Computed values

Crystal  Case  Theory  Remark  Result
amorphous Si3N4 with 4.3×10¹⁴ cm⁻² NH2 and 4.3×10¹⁴ cm⁻² NH  bis(ethylcyclopentadienyl)ruthenium adsorbed on a full inhibitor layer of dichlorodimethylsilane (bound by SiMe2Cl2 + H* → SiC2H6Cl* + HCl; 2.6 per nm²), at a gas pressure of 10 Pa, in a 1.16 nm² simulation cell  transition-state theory on r2SCAN+rVV10  not checked against measurements; one patch of a glass that a learned potential made; the slab has a lower form; with estimated vibrations  log10 of the equilibrium fractional coverage of the molecular (non-dissociated) precursor state at 250 °C, ignoring its reactions -7.3
non-crystalline Al2O3 with 7.2 surface OH groups per square nanometer  MoO2Cl2 adsorbed on a full inhibitor layer of acetic acid (bound by AcOH + OH* → C2H3O2* + H2O; 5.4 per nm²), less one molecule per cell,, at a gas pressure of 10 Pa, in a 1.11 nm² simulation cell  transition-state theory on r2SCAN+rVV10  not checked against measurements; one patch of a glass that a learned potential made; the reference layer relaxed to a lower form; the slab has a lower form; with estimated vibrations  log10 of the equilibrium fractional coverage of the molecular (non-dissociated) precursor state at 400 °C, ignoring its reactions -4.9
non-crystalline HfO2 with 6.7 surface OH groups per square nanometer  bis(ethylcyclopentadienyl)ruthenium adsorbed on a full inhibitor layer of 3-hexyne (bound by hexyne + H* → C6H11*; 2.5 per nm²), at a gas pressure of 10 Pa, in a 1.19 nm² simulation cell  transition-state theory on r2SCAN+rVV10  not checked against measurements; one patch of a glass that a learned potential made; with estimated vibrations  log10 of the equilibrium fractional coverage of the molecular (non-dissociated) precursor state at 250 °C, ignoring its reactions -7.7
bare TiN(100)  MoO2Cl2 adsorbed on a full inhibitor layer of diethyl sulfide (bound by Et2S → C2H5S* + C2H5*; 2.2 per nm²), less one molecule per cell,, 1.78 nm² cell, gas at 10 Pa  transition-state theory on optB88-vdW//r2SCAN+rVV10  not checked against measurements; with estimated vibrations  log10 of the equilibrium fractional coverage of the molecular (non-dissociated) precursor state at 400 °C, ignoring its reactions 0.0